Simulation summary

V2Mo2Al3 [R-3m], neutral Mo-on-Al antisite (14-fold site), 28-atom cell, from the pure elements by MACE-MPA-0 (machine-learned potential) -> formation energy 0.2 eV